Simulation summary

| compound | symmetry | case | theory | result |
|---|---|---|---|---|
| rhombohedral CdZn3SSe3 | R3m | - | DFT (LDA) | lattice constant a 7.910 Å; lattice constant c 9.729 Å |
| hexagonal ordered Hf0.5Zr0.5 | P-6m2 | Ta_Hf, Ta doping level: 12.5% | DFT-PBE | lattice constant a 3.194 Å; lattice constant c 5.122 Å; mean distance from the doped site to its 12 nearest neighbours 3.146 Å; change in volume per atom -1.221 % |
| trigonal BiSbTe2 | P3m1 | - | PBE+D3(BJ) | lattice constant a 4.360 Å; lattice constant c 23.58 Å |
| monoclinic Sn2GeSiO8 | C2 | - | DFT-PBEsol | lattice constant a 7.038 Å; lattice constant b 7.026 Å; lattice constant c 7.669 Å |